r2SCAN meta-GGA gives Ar trapped at a vacancy of Ni in Ni2Al3 (P-3m1) (Ar next to 6 Al and 1 Ni, host Al displaced off the lattice sites) an Ar Bader charge of -0.23 e and a QTAIM atomic basin volume of Ar of 19.2 Å³.
r2SCAN+rVV10 gives initially bare Ru(10-10), after adsorbing 17.4 S per nm² (0.92 nm² cell) (remark: a rebuilt layer, which a real surface needn't reach; r2SCAN+rVV10's magnetism here may be an artefact) a ⟨q_Bader⟩ before modification, lifted surface Ru bonded to 4 added S of -0.04 e, a Bader charge after modification (mean), lifted surface Ru bonded to 4 added S of 0.60 e, a ⟨d_Ru–Ru⟩ of intact back bonds prior to surface modification (lifted surface Ru bearing 4 added S) of 2.675 Å and a Ru–Ru distance following modification, averaged over the intact back bonds of a lifted surface Ru carrying 4 added S of 3.009 Å.
r2SCAN meta-GGA predicts that Si on La's site next to a vacancy of O in hexagonal La2O3 (P-3m1) (charge +2, at a 6-fold site of O, C1 but nearly Cs symmetry, local vibrational mode: the highest of 4) has a kinetic energy distribution (KED) fraction for the Si atom in the defect of 0.47, a fraction of the mode's kinetic energy on one O atom 1.65 Å from the defect Si atom of 0.29, a fraction of the mode's kinetic energy on one O atom 1.66 Å from the defect Si atom of 0.21 and an angle between the c axis and the displacement of the defect Si atom of 83 °.
ωB97X-D3(BJ) gives the gas-phase ligand exchange HfHCl3 + AlH3 → HfH2Cl2 + AlH2Cl a length of the first reactant's hafnium–chlorine bond undergoing reaction of 2.32 Å, a Mayer bond order of the reacting Hf-Cl bond in the first reactant of 1.16, a Hirshfeld atomic charge on hafnium in reactant 1 of 0.66 e, a bond distance d(Al–H) (reactant 2, reacting bond) of 1.59 Å, a Mayer's bond order for the reacting aluminum-hydrogen bond in the second-listed reactant of 0.95 and a q(Al) (Hirshfeld, second reactant) of 0.49 e.